MgTa2Co3Sb3 (Cc); r2SCAN; formation energy -0.4 eV/atom
Rb3FrAt4 (Cmmm); r2SCAN+rVV10; volume 55 Å³/atom
Ta2Fe (P-3m1); r2SCAN; states at the Fermi level 0.84 per eV per atom
LaBa2F8 (Immm); r2SCAN; log moment slope with log volume 0.01; hydrostatic bulk modulus 71.7 GPa